Calculations on NiPdPtCo (I4̄m2, no. 119) with PBEsol+SOC yield a density of states within about 0.2 eV of the Fermi level of 1.271 states/eV per atom, a largest spin moment on one atom of 1.877 μB and a largest orbital moment on one atom, in size of 0.102 μB.
Calculations on the dithallium tritelluride (010) surface (C2/c, no. 15) (6.5 Å film) with SG4 yield an electron affinity of 3.73 eV.
Calculations on InAl4Sb5 (I-4m2) with HISS+SOC yield a calculated smallest direct gap of 1.596 eV and a hole mass (harmonic mean over directions) of 0.200 m_e.
With HSE06, we obtain for a neutral Te interstitial in AlZr₆Te₂ (P31m, no. 157) (27-atom cell) a density of states within about 0.4 eV of the Fermi level of 0.542 states/eV per atom.